First-principles data

According to HSE06, a fluorine dopant on a selenium site (F_Se) in Ge2TeSe in R3m has a (+1/0) level relative to the valence band maximum of 0.17 eV, a (+1/0) level's depth below the conduction band minimum of 0.28 eV, a (0/-1) level relative to the valence band maximum of 0.23 eV and a (0/-1) level's depth below the conduction band minimum of 0.22 eV.
At the r2SCAN+rVV10 level, K6Br5 in C2/m shows a magnetic moment of 0.00 μB per atom.
According to r2SCAN + spin-orbit coupling, FeNi2AuN in P4/mmm has an orbital magnetic moment of iron with spins along c of 0.047 μB, a Fe orbital moment for magnetization along the a axis of 0.011 μB and an Au orbital moment for magnetization along the a axis of 0.026 μB.
At the r2SCAN level, the 193Ir Mössbauer spectrum of La2IrAgGe4 in Amm2 shows a quadrupole splitting (QS) at the Ir site of 0.42 mm/s, a Vzz(Ir) of 2.56 ×10²¹ V/m² and a η of the EFG at Ir of 0.68.